{"compound": "Ba5La", "space_group": "P4/mmm", "method": "PBEsol", "highest zone-centre vibration of the computed cell [cm⁻¹]": 81.50}
{"compound": "tetragonal RbKNa2S2", "space_group": "P4mm, tetragonal", "method": "PBEsol", "highest zone-centre vibration of the computed cell [cm⁻¹]": 235.3, "energy of mixing from KNaS and RbNaS in the P4/nmm structure [meV/atom]": 3.256}
{"compound": "KAlTe2", "space_group": "I4/mcm", "method": "PBEsol", "highest zone-centre vibration of the computed cell [cm⁻¹]": 335.5}
{"compound": "monoclinic MgVO2", "space_group": "C2/m, monoclinic", "system": "ε_[100] = -1%, uniaxial", "method": "MACE-MPA-0+D3(BJ) (machine-learned potential)", "highest zone-centre vibration of the computed cell [cm⁻¹]": 482.1, "energy relative to the unstrained cell [meV/atom]": 0.656, "uniaxial stress, positive in tension [GPa]": -2.018}
{"compound": "monoclinic CrAu4", "space_group": "C2/m, monoclinic", "system": "ε_biax = +4.5% in the (001) plane", "method": "SevenNet-l3i5 (machine-learned potential)", "highest zone-centre vibration of the computed cell [cm⁻¹]": 153.0}
{"compound": "ZnGaSnBi2Sb", "space_group": "Imm2", "method": "PET-OMat-S (machine-learned potential)", "highest zone-centre vibration of the computed cell [cm⁻¹]": 184.0, "energy of mixing from ZnGaSnSb3 and ZnGaSnBi3 in the Imm2 structure [meV/atom]": -2.755}
{"compound": "rhombohedral KRb2Cu3AsP", "space_group": "R3m, rhombohedral", "method": "HSE06", "highest zone-centre vibration of the computed cell [cm⁻¹]": 346.2, "energy of mixing from KRb2Cu3P2 and KRb2Cu3As2 in the R-3m structure [meV/atom]": 0.119}
{"compound": "monoclinic ZrSnO4", "space_group": "C2/m, monoclinic", "method": "HSE06", "highest zone-centre vibration of the computed cell [cm⁻¹]": 862.9, "energy of mixing from SnO2 and ZrO2 in the C2/m structure [meV/atom]": -15.59}
{"compound": "orthorhombic CsRb3TeHI", "space_group": "Imm2, orthorhombic", "method": "HSE06", "highest zone-centre vibration of the computed cell [cm⁻¹]": 684.6, "energy of mixing from Cs4TeHI and Rb4TeHI in the I4mm structure [meV/atom]": 18.82}
{"compound": "tetragonal MoWO4", "space_group": "P4/mmm, tetragonal", "method": "SOGGA", "remark": "doubtful: a missing or small moment may come from starting with too little spin, or none", "highest zone-centre vibration of the computed cell [cm⁻¹]": 586.3, "largest spin moment on one atom [μB]": 1.659}
{"compound": "triclinic HGaO2", "space_group": "P1, triclinic", "system": "lattice fixed to that of HFeO2", "method": "r2SCAN+rVV10", "highest zone-centre vibration of the computed cell [cm⁻¹]": 3303}
{"compound": "triclinic InBiTa2O8", "space_group": "P-1, triclinic", "method": "PBEsol", "highest zone-centre vibration of the computed cell [cm⁻¹]": 856.0}
{"compound": "orthorhombic Zr2Nb2AlGa", "space_group": "Cmcm, orthorhombic", "method": "PET-MAD-S 1.6 (machine-learned potential)", "highest zone-centre vibration of the computed cell [cm⁻¹]": 320.3}
{"compound": "LuTi2Co3", "space_group": "P4/mmm", "method": "r2SCAN", "remark": "doubtful: the cells may be in different spin or electronic states, so their differences needn't come from the stated change", "highest zone-centre vibration of the computed cell [cm⁻¹]": 319.7}
{"compound": "Ca2SnSe3", "space_group": "P-3m1", "method": "PBEsol", "remark": "doubtful: it relaxed to a cell whose proportions differ from the given one's by over 8%", "highest zone-centre vibration of the computed cell [cm⁻¹]": 245.6}
{"compound": "Cd2SnGeAs4", "space_group": "I-4", "method": "PET-OMAD-S (machine-learned potential)", "highest zone-centre vibration of the computed cell [cm⁻¹]": 247.7, "energy of mixing from CdSnAs2 and CdGeAs2 in the I-42d structure [meV/atom]": 2.427}
{"compound": "monoclinic RbKTl2BrCl3", "space_group": "Pm, monoclinic", "method": "HSE06", "highest zone-centre vibration of the computed cell [cm⁻¹]": 140.4, "energy of mixing from RbKTl2Cl4 and RbKTl2Br4 in the P2/m structure [meV/atom]": 1.628}
{"compound": "tetragonal caesium calcium bromide", "space_group": "P4/mbm, tetragonal", "method": "PBEsol", "highest zone-centre vibration of the computed cell [cm⁻¹]": 207.1}
{"compound": "monoclinic Mg2SnGeO6", "space_group": "C2/m, monoclinic", "method": "rigid-ion Morse (force field)", "highest zone-centre vibration of the computed cell [cm⁻¹]": 827.9}
{"compound": "tetragonal SSe2", "space_group": "P4_12_12, tetragonal", "method": "PBEsol", "highest zone-centre vibration of the computed cell [cm⁻¹]": 271.9}
{"compound": "monoclinic GaAl3P2NAs", "space_group": "Pm, monoclinic", "method": "HSE06", "highest zone-centre vibration of the computed cell [cm⁻¹]": 621.4, "energy of mixing from GaAl3N3As and GaAl3P3As in the Pm structure [meV/atom]": 114.7}
{"compound": "tetragonal LaCr2Ge2C", "space_group": "P4/mmm, tetragonal", "method": "PBEsol", "remark": "doubtful: the cells may be in different spin or electronic states, so their differences needn't come from the stated change", "highest zone-centre vibration of the computed cell [cm⁻¹]": 627.1}
{"compound": "tetragonal LiBa2CuO4", "space_group": "P4/mmm, tetragonal", "method": "PBEsol+U", "highest zone-centre vibration of the computed cell [cm⁻¹]": 533.6}
{"compound": "monoclinic Ca6SeS4", "space_group": "C2/m, monoclinic", "method": "HSE06", "highest zone-centre vibration of the computed cell [cm⁻¹]": 263.9, "energy of mixing from Ca6S5 and Ca6Se5 in the C2/m structure [meV/atom]": 4.262}
{"compound": "AlB2-type manganese diboride", "space_group": "P6/mmm, hexagonal", "system": "ε_[1-100] = +1.5%, uniaxial", "method": "MACE-MPA-0 (machine-learned potential)", "highest zone-centre vibration of the computed cell [cm⁻¹]": 858.9, "energy relative to the unstrained cell [meV/atom]": 2.229, "uniaxial stress, positive in tension [GPa]": 6.600}
{"compound": "orthorhombic Ga3AsN2", "space_group": "Cmc2_1, orthorhombic", "method": "r2SCAN", "highest zone-centre vibration of the computed cell [cm⁻¹]": 606.1, "energy of mixing from GaN and GaAs in the P63mc structure [meV/atom]": 181.3}
{"compound": "InSnTe3", "space_group": "P-31m", "method": "r2SCAN+D3(BJ)", "highest zone-centre vibration of the computed cell [cm⁻¹]": 206.3}
{"compound": "orthorhombic BaAg2SiSe2S2", "space_group": "Fmm2, orthorhombic", "method": "PET-OMat-S+D3(BJ) (machine-learned potential)", "highest zone-centre vibration of the computed cell [cm⁻¹]": 511.5}
{"compound": "monoclinic In2BiSbS2", "space_group": "Cm, monoclinic", "method": "r2SCAN+D3(BJ)", "highest zone-centre vibration of the computed cell [cm⁻¹]": 286.9, "energy of mixing from InSbS and InBiS in the C2/m structure [meV/atom]": -0.280}
{"compound": "monoclinic Te2AsPI2", "space_group": "Pm, monoclinic", "method": "PET-OMat-S+D3(BJ) (machine-learned potential)", "highest zone-centre vibration of the computed cell [cm⁻¹]": 285.9, "energy of mixing from TeAsI and TePI in the P3m1 structure [meV/atom]": -0.177}
{"compound": "monoclinic SiGeO4", "space_group": "Cc, monoclinic", "method": "HSE06", "highest zone-centre vibration of the computed cell [cm⁻¹]": 1137, "energy of mixing from GeO2 and SiO2 in the Ama2 structure [meV/atom]": 9.996}
{"compound": "AlInSiS", "space_group": "Cc", "method": "r2SCAN", "highest zone-centre vibration of the computed cell [cm⁻¹]": 468.5, "energy of mixing from Al2SiS and In2SiS in the I-42d structure [meV/atom]": -10.65}